## zinc-blende InP, (Mg_In–Sn_In) defect complex, charge 0, atom: P with 1 Sn at 2.50 Å, 1 Mg at 2.55 Å and 2 In at 2.58 Å, 2.5 Å from the defect
PBEsol ΔSCF on r2SCAN geometries results
remark: such values missed their lab check, which had only other elements; one k-point can split like atoms by about 0.3 eV
core-level P 2p binding-energy shift (relative to the perfect crystal): 0.03 eV